r²SCAN+rVV10 predicts that the reaction C2H5* + H* → C2H6(g) (recombinative desorption) at two bonded surface atoms (In-C2H5 and N-H) on otherwise bare InN(10-10) (in-plane supercell area 1.61 nm²) has a Bader atomic charge Q(In) of the reacting atom in the transition-state structure of 1.54 e, a Bader atomic charge Q(N) of the reacting atom in the transition-state structure of -1.50 e, a Bader atomic charge Q(H) of the reacting atom in the transition-state structure of 0.34 e and a Bader atomic charge Q(C) of the reacting atom in the transition-state structure of -0.35 e.
r²SCAN+rVV10//rev-vdW-DF2 predicts that the reaction Si3H8* → SiH3SiHSiH3* + H* on Si-terminated PtSi(011) (axes b < a < c) precovered with 4.4 PF3 per nm² (1.58 nm² cell) (remark: the same calculation in rev-vdW-DF2 missed its lab check on clean surfaces' barriers; the layer has a lower arrangement that the search missed; the search may have missed a lower arrangement of the layer) has a forward activation barrier from the adsorbed reactant of 0.08 eV, a transition-state energy referenced to the vapor-phase reactant of -0.39 eV and a transition-state destabilization relative to the clean surface, both energies referenced to the gas (positive = less stable) of 0.04 eV.